When Lu2PbF2 (R-3m) is calculated with r2SCAN+D3(BJ), the ρ_calc is 10.13 g cm⁻³, the mean nearest-neighbor separation is 2.494 Å, the lattice parameter a is 3.468 Å, the unit-cell edge length c is 28.10 Å and the F-site bond length averaged over the 3 nearest neighbours is 2.335 Å.